DFT results

gaseous B(NMe2)⁺, doublet, cation of: (dimethylamido)boron by ωB97X-D3(BJ) => B-N distance 1.311 Å
gaseous B(NH2)3 by PBE0-D3(BJ) => B-N distance (centre to ligand) 1.426 Å, intrinsic atomic orbital charge on the central B 0.46 e, Bader charge on the central B 2.28 e
the reactant complex of the gas-phase ligand exchange Ir(Me-amd)(CO)2 + BH3 → IrH(CO)2 + BH2N(C(CH3)(NCH3))(CH3), singlet; Me-amd: N,N'-dimethylacetamidinate by ωB97X-D3(BJ) => B-N distance (bond that the reaction forms) 1.65 Å, B-N Mayer bond order (bond that the reaction forms) 0.69
gaseous B(NCO)3 by PBE0-D3(BJ) => B-N distance (centre to ligand) 1.424 Å, intrinsic atomic orbital charge on the central B 0.55 e, Bader charge on the central B 2.33 e
first saddle point on the reaction path for B–N bond breaking by water with H3PO4 assistance in the water-solvated SiBN model cluster B(OH)2-NHSiH3, 3 further explicit waters, etchant at 1 mol/L, associative path; at this point: B-O forms by B3LYP-D4/C-PCM => B-N distance (bond to the leaving group) 1.557 Å, magnitude of the imaginary frequency 172 cm-1, B-O distance (forming bond) 2.043 Å, angle between the forming bond and the bond to the leaving group 95 degrees
transition state 2 of the B(OH)2-NHSiH3 + OH⁻ reaction in aqueous solution (B–N scission, cluster model of SiBN), 3 further explicit waters, etchant at 1 mol/L, associative path; at this point: H transfer by B3LYP-D4/C-PCM => B-N distance (bond to the leaving group) 1.605 Å, magnitude of the imaginary frequency 1019 cm-1
the third transition state in the aqueous cleavage of the B-N bond of B(OH)2-NHBH2 (a cluster model of boron nitride) by water (helped by H3PO4), 3 further explicit waters, etchant at 1 mol/L, associative path; at this point: B-N breaks by B3LYP-D4/C-PCM => B-N distance (bond to the leaving group) 1.974 Å, magnitude of the imaginary frequency 270 cm-1
gaseous BN⁺, quartet, cation of: boron mononitride by ωB97X-D3(BJ) => B-N distance 1.444 Å
gaseous B(NEt2)3 by PBE0-D3(BJ) => B-N distance (centre to ligand) 1.439 Å, intrinsic atomic orbital charge on the central B 0.34 e, Bader charge on the central B 2.24 e
intermediate of the gas-phase ligand exchange Ti(N(CH3)2)3Cp + BH3 → TiH(N(CH3)2)2Cp + BH2N(CH3)2, singlet, with both the reactant and the product bonds by ωB97X-D3(BJ) => B-N distance (bond that the reaction forms) 1.55 Å, B-N Mayer bond order (bond that the reaction forms) 0.72
B(OH)2–NHBH2 in aqueous solution, bond at the dash intact, prior to any attack by B3LYP-D4/C-PCM => B-N distance (bond to the leaving group) 1.450 Å
first transition state in the aqueous cleavage of the B-N bond of B(NH2)(OH)-NHB(NH2)2 (a cluster model of boron nitride) by F⁻, 3 further explicit waters, etchant at 1 mol/L, associative path; at this point: B-F forms by B3LYP-D4/C-PCM => B-N distance (bond to the leaving group) 1.465 Å, magnitude of the imaginary frequency 225 cm-1, B-F distance (forming bond) 1.887 Å, angle between the forming bond and the bond to the leaving group 103 degrees